Computed values

r2SCAN + T-matrix and Boltzmann transport run on 4H-silicon carbide, Niᵢ defect, 4H polytype, neutral charge state, defect concentration 1 × 10²⁰ cm⁻³ (remark: this method missed its lab check) finished: mean phonon-defect scattering rate (2 THz) = 0.55 ns⁻¹, mean phonon-defect scattering rate (3 THz) = 5.0 ns⁻¹, mean phonon-defect scattering rate (4 THz) = 59 ns⁻¹, mean phonon-defect scattering rate (6 THz) = 120 ns⁻¹, mean phonon-defect scattering rate (8 THz) = 50 ns⁻¹, mean phonon-defect scattering rate (12 THz) = 51 ns⁻¹
PBEsol (partly with r2SCAN force constants) + T-matrix and Boltzmann transport run on alpha-alumina, P(O) defect, charge state +5, off-site P (interstitial–vacancy-like), free-carrier scattering neglected, defect concentration 1×10²⁰ cm⁻³ (remark: the same calculation in r2SCAN missed its lab check on dopants that give free carriers; the defect's scattering is probably a little low) finished: mean phonon-defect scattering rate (2 THz) = 6.0 ns⁻¹, mean phonon-defect scattering rate (3 THz) = 99 ns⁻¹, mean phonon-defect scattering rate (4 THz) = 250 ns⁻¹, mean phonon-defect scattering rate (6 THz) = 350 ns⁻¹, mean phonon-defect scattering rate (8 THz) = 320 ns⁻¹, mean phonon-defect scattering rate (12 THz) = 320 ns⁻¹
r2SCAN + T-matrix and Boltzmann transport run on zinc-blende aluminum phosphide (F4̄3m), C(P) defect, -1 charge state, 1 × 10²⁰ defects per cm³, excluding phonon scattering by free carriers (remark: this method missed its lab check on dopants that give free carriers; the defect's scattering is probably a little low) finished: mean phonon-defect scattering rate (1 THz) = 0.035 ns⁻¹, mean phonon-defect scattering rate (1.5 THz) = 0.21 ns⁻¹, mean phonon-defect scattering rate (2 THz) = 0.86 ns⁻¹, mean phonon-defect scattering rate (3 THz) = 6.9 ns⁻¹, mean phonon-defect scattering rate (4 THz) = 35 ns⁻¹, mean phonon-defect scattering rate (6 THz) = 130 ns⁻¹
HSE06 (partly with r2SCAN force constants) + T-matrix and Boltzmann transport run on wurtzite ZnO (P63mc), N on O's site, charge -1, no free-carrier scattering, 1e20 defects/cm³ (remark: the same calculation in r2SCAN missed its lab check on dopants that give free carriers; the defect's scattering is probably a little low) finished: mean phonon-defect scattering rate (1.5 THz) = 0.23 ns⁻¹, mean phonon-defect scattering rate (2 THz) = 0.65 ns⁻¹, mean phonon-defect scattering rate (3 THz) = 9.7 ns⁻¹, mean phonon-defect scattering rate (4 THz) = 8.8 ns⁻¹
HSE06 (partly with r2SCAN force constants) + T-matrix and Boltzmann transport run on β-gallium oxide (C2/m), Ge(Ga) defect, tetrahedral Ga position, defect charge +1, defect conc. 1E20/cm³, carrier–phonon scattering omitted (remark: the same calculation in r2SCAN missed its lab check on dopants that give free carriers; the defect's scattering is probably a little low; the longest shear waves are probably too slow) finished: mean phonon-defect scattering rate (1 THz) = 0.029 ns⁻¹
HSE06 (partly with r2SCAN force constants) + T-matrix and Boltzmann transport run on diamond (carbon), Ir(C) defect, +1 charge state, 1 × 10²⁰ defects per cm³, excluding phonon scattering by free carriers (remark: the same calculation in r2SCAN missed its lab check on dopants that give free carriers; from a small supercell, whose images affect the defect strongly) finished: mean phonon-defect scattering rate (4 THz) = 84 ns⁻¹, mean phonon-defect scattering rate (6 THz) = 230 ns⁻¹, mean phonon-defect scattering rate (8 THz) = 57 ns⁻¹, mean phonon-defect scattering rate (12 THz) = 45 ns⁻¹, mean phonon-defect scattering rate (16 THz) = 88 ns⁻¹, mean phonon-defect scattering rate (24 THz) = 110 ns⁻¹
PBEsol (partly with r2SCAN force constants) + T-matrix and Boltzmann transport run on wurtzite GaN (P63mc), Ru on Ga's site, charge +1, no free-carrier scattering, 1e20 defects/cm³ (remark: the same calculation in r2SCAN missed its lab check on dopants that give free carriers; the defect's scattering is probably a little low; from a small supercell, whose images affect the defect strongly) finished: mean phonon-defect scattering rate (1 THz) = 0.038 ns⁻¹, mean phonon-defect scattering rate (1.5 THz) = 0.25 ns⁻¹, mean phonon-defect scattering rate (2 THz) = 1.2 ns⁻¹, mean phonon-defect scattering rate (3 THz) = 57 ns⁻¹, mean phonon-defect scattering rate (4 THz) = 61 ns⁻¹, mean phonon-defect scattering rate (6 THz) = 37 ns⁻¹
r2SCAN + T-matrix and Boltzmann transport run on β-Si3N4 (P63/m), As on N's site, 6h N site, neutral, As relaxed off the site, 1e20 defects/cm³ (remark: this method missed its lab check; this method makes the pure crystal's conductivity far too high) finished: mean phonon-defect scattering rate (2 THz) = 2.0 ns⁻¹, mean phonon-defect scattering rate (3 THz) = 130 ns⁻¹, mean phonon-defect scattering rate (4 THz) = 120 ns⁻¹, mean phonon-defect scattering rate (6 THz) = 150 ns⁻¹, mean phonon-defect scattering rate (8 THz) = 120 ns⁻¹, mean phonon-defect scattering rate (12 THz) = 130 ns⁻¹
PBEsol (partly with r2SCAN force constants) + T-matrix and Boltzmann transport run on MgO (Fm-3m), As on O's site, charge -1, no free-carrier scattering, 1e20 defects/cm³ (remark: the same calculation in r2SCAN missed its lab check on dopants that give free carriers; the defect's scattering is probably a little low) finished: mean phonon-defect scattering rate (2 THz) = 1.1 ns⁻¹, mean phonon-defect scattering rate (3 THz) = 7.5 ns⁻¹, mean phonon-defect scattering rate (4 THz) = 86 ns⁻¹, mean phonon-defect scattering rate (6 THz) = 350 ns⁻¹, mean phonon-defect scattering rate (8 THz) = 180 ns⁻¹, mean phonon-defect scattering rate (12 THz) = 280 ns⁻¹
PBEsol (partly with r2SCAN force constants) + T-matrix and Boltzmann transport run on w-aluminum nitride, Ge(Al) defect, -1 charge state, 1 × 10²⁰ defects per cm³, excluding phonon scattering by free carriers (remark: the same calculation in r2SCAN missed its lab check on dopants that give free carriers; the defect's scattering is probably a little low) finished: mean phonon-defect scattering rate (2 THz) = 31 ns⁻¹, mean phonon-defect scattering rate (3 THz) = 210 ns⁻¹, mean phonon-defect scattering rate (4 THz) = 67 ns⁻¹, mean phonon-defect scattering rate (6 THz) = 140 ns⁻¹, mean phonon-defect scattering rate (8 THz) = 130 ns⁻¹, mean phonon-defect scattering rate (12 THz) = 150 ns⁻¹
r2SCAN + T-matrix and Boltzmann transport run on zinc-blende InAs (F-43m), Ta on In's site, charge +2, no free-carrier scattering, 1e20 defects/cm³ (remark: this method missed its lab check on dopants that give free carriers; the defect's scattering is probably a little low; the change in the bonds probably reaches beyond the atoms calculated; the host's gap nearly or wholly closes in this functional) finished: mean phonon-defect scattering rate (0.5 THz) = 0.14 ns⁻¹, mean phonon-defect scattering rate (1 THz) = 6.4 ns⁻¹, mean phonon-defect scattering rate (1.5 THz) = 38 ns⁻¹, mean phonon-defect scattering rate (2 THz) = 56 ns⁻¹
r2SCAN + T-matrix and Boltzmann transport run on α-germanium, Sb(Ge) defect, +1 charge state, 1 × 10²⁰ defects per cm³, excluding phonon scattering by free carriers (remark: this method missed its lab check on dopants that give free carriers) finished: mean phonon-defect scattering rate (0.5 THz) = 0.0065 ns⁻¹, mean phonon-defect scattering rate (1 THz) = 0.14 ns⁻¹, mean phonon-defect scattering rate (1.5 THz) = 1.6 ns⁻¹, mean phonon-defect scattering rate (2 THz) = 22 ns⁻¹, mean phonon-defect scattering rate (3 THz) = 15 ns⁻¹, mean phonon-defect scattering rate (4 THz) = 4.4 ns⁻¹
HSE06 (partly with r2SCAN force constants) + T-matrix and Boltzmann transport run on indium gallium zinc oxide (R3m), Al(In) defect, ordered structure, neutral charge state, defect concentration 1×10²⁰ cm⁻³ (remark: the same calculation in r2SCAN missed its lab check; the real, disordered material conducts heat much less well) finished: mean phonon-defect scattering rate (0.5 THz) = 0.012 ns⁻¹, mean phonon-defect scattering rate (1 THz) = 0.18 ns⁻¹, mean phonon-defect scattering rate (1.5 THz) = 0.90 ns⁻¹, mean phonon-defect scattering rate (2 THz) = 2.1 ns⁻¹, mean phonon-defect scattering rate (3 THz) = 22 ns⁻¹, mean phonon-defect scattering rate (4 THz) = 33 ns⁻¹
PBEsol (partly with r2SCAN force constants) + T-matrix and Boltzmann transport run on monoclinic hafnium oxide, C(O) defect, 1×10²⁰ cm⁻³ defects of net charge +4, carbon displaced on relaxation to a quasi-interstitial position by the empty threefold oxygen site, scattering by free electrons and holes omitted (remark: the same calculation in r2SCAN missed its lab check on dopants that give free carriers; the defect's scattering is probably a little low; the host's anharmonic force constants fit less well than usual) finished: mean phonon-defect scattering rate (1.5 THz) = 20 ns⁻¹, mean phonon-defect scattering rate (2 THz) = 74 ns⁻¹, mean phonon-defect scattering rate (3 THz) = 110 ns⁻¹, mean phonon-defect scattering rate (4 THz) = 130 ns⁻¹, mean phonon-defect scattering rate (6 THz) = 160 ns⁻¹, mean phonon-defect scattering rate (8 THz) = 170 ns⁻¹
PBEsol (partly with r2SCAN force constants) + T-matrix and Boltzmann transport run on zinc-blende gallium arsenide, B(As) defect, -2 charge state, 1 × 10²⁰ defects per cm³, excluding phonon scattering by free carriers (remark: the same calculation in r2SCAN missed its lab check on dopants that give free carriers; the defect's scattering is probably a little low) finished: mean phonon-defect scattering rate (0.5 THz) = 0.016 ns⁻¹, mean phonon-defect scattering rate (1 THz) = 0.30 ns⁻¹, mean phonon-defect scattering rate (1.5 THz) = 2.6 ns⁻¹, mean phonon-defect scattering rate (2 THz) = 17 ns⁻¹, mean phonon-defect scattering rate (3 THz) = 61 ns⁻¹, mean phonon-defect scattering rate (4 THz) = 16 ns⁻¹
HSE06 (partly with r2SCAN force constants) + T-matrix and Boltzmann transport run on zinc-blende AlAs (F-43m), N on As's site, neutral, 1e20 defects/cm³ (remark: the same calculation in r2SCAN missed its lab check) finished: mean phonon-defect scattering rate (0.5 THz) = 0.013 ns⁻¹, mean phonon-defect scattering rate (1 THz) = 0.25 ns⁻¹, mean phonon-defect scattering rate (1.5 THz) = 1.6 ns⁻¹, mean phonon-defect scattering rate (2 THz) = 6.9 ns⁻¹, mean phonon-defect scattering rate (3 THz) = 52 ns⁻¹, mean phonon-defect scattering rate (4 THz) = 110 ns⁻¹
PBEsol (partly with r2SCAN force constants) + T-matrix and Boltzmann transport run on cubic boron arsenide, P(As) defect, 1 × 10²⁰ neutral defects per cubic centimeter (remark: the same calculation in r2SCAN missed its lab check) finished: mean phonon-defect scattering rate (1.5 THz) = 0.084 ns⁻¹, mean phonon-defect scattering rate (2 THz) = 0.27 ns⁻¹, mean phonon-defect scattering rate (3 THz) = 1.4 ns⁻¹, mean phonon-defect scattering rate (4 THz) = 6.9 ns⁻¹, mean phonon-defect scattering rate (6 THz) = 44 ns⁻¹, mean phonon-defect scattering rate (8 THz) = 46 ns⁻¹
PBEsol (partly with r2SCAN force constants) + T-matrix and Boltzmann transport run on zinc-blende indium phosphide (F4̄3m), H(P) defect, defect charge +2, H in a relaxed off-site position, scattering by free carriers excluded, 1e20 defects per cm³ (remark: the same calculation in r2SCAN missed its lab check on dopants that give free carriers; the defect's scattering is probably a little low) finished: mean phonon-defect scattering rate (0.5 THz) = 0.51 ns⁻¹, mean phonon-defect scattering rate (1 THz) = 23 ns⁻¹, mean phonon-defect scattering rate (1.5 THz) = 110 ns⁻¹, mean phonon-defect scattering rate (2 THz) = 77 ns⁻¹, mean phonon-defect scattering rate (3 THz) = 150 ns⁻¹
HSE06 (partly with r2SCAN force constants) + T-matrix and Boltzmann transport run on zinc-blende boron phosphide, W(B) defect, -1 charge state, 1 × 10²⁰ defects per cm³, excluding phonon scattering by free carriers (remark: the same calculation in r2SCAN missed its lab check on dopants that give free carriers; from a small supercell, whose images affect the defect strongly) finished: mean phonon-defect scattering rate (1.5 THz) = 1.8 ns⁻¹, mean phonon-defect scattering rate (2 THz) = 9.4 ns⁻¹, mean phonon-defect scattering rate (3 THz) = 820 ns⁻¹, mean phonon-defect scattering rate (4 THz) = 140 ns⁻¹, mean phonon-defect scattering rate (6 THz) = 88 ns⁻¹, mean phonon-defect scattering rate (8 THz) = 170 ns⁻¹
HSE06 (partly with r2SCAN force constants) + T-matrix and Boltzmann transport run on c-silicon, Cᵢ defect, defect charge +1, spin moment 1 μ_B, 1×10²⁰ defects per cm³, phonon-electron scattering not included (remark: the same calculation in r2SCAN missed its lab check on dopants that give free carriers; leaves out scattering by the defect's spin or reorientation; from a small supercell, whose images affect the defect strongly) finished: mean phonon-defect scattering rate (1 THz) = 0.43 ns⁻¹, mean phonon-defect scattering rate (1.5 THz) = 3.1 ns⁻¹, mean phonon-defect scattering rate (2 THz) = 21 ns⁻¹, mean phonon-defect scattering rate (3 THz) = 110 ns⁻¹, mean phonon-defect scattering rate (4 THz) = 110 ns⁻¹, mean phonon-defect scattering rate (6 THz) = 88 ns⁻¹
HSE06 (partly with r2SCAN force constants) + T-matrix and Boltzmann transport run on B3 aluminum antimonide, Si(Sb) defect, -1 charge state, 1 × 10²⁰ defects per cm³, excluding phonon scattering by free carriers (remark: the same calculation in r2SCAN missed its lab check on dopants that give free carriers; the defect's scattering is probably a little low) finished: mean phonon-defect scattering rate (0.5 THz) = 0.036 ns⁻¹, mean phonon-defect scattering rate (1 THz) = 0.63 ns⁻¹, mean phonon-defect scattering rate (1.5 THz) = 3.9 ns⁻¹, mean phonon-defect scattering rate (2 THz) = 15 ns⁻¹, mean phonon-defect scattering rate (3 THz) = 69 ns⁻¹
PBEsol (partly with r2SCAN force constants) + T-matrix and Boltzmann transport run on bixbyite indium oxide, vacancy on the O sublattice, 1 × 10²⁰ neutral defects per cubic centimeter (remark: the same calculation in r2SCAN missed its lab check; a lower structure may have been missed; this charge state may not be the stable one) finished: mean phonon-defect scattering rate (0.5 THz) = 0.11 ns⁻¹, mean phonon-defect scattering rate (1 THz) = 3.3 ns⁻¹, mean phonon-defect scattering rate (1.5 THz) = 110 ns⁻¹, mean phonon-defect scattering rate (2 THz) = 53 ns⁻¹, mean phonon-defect scattering rate (3 THz) = 65 ns⁻¹, mean phonon-defect scattering rate (4 THz) = 49 ns⁻¹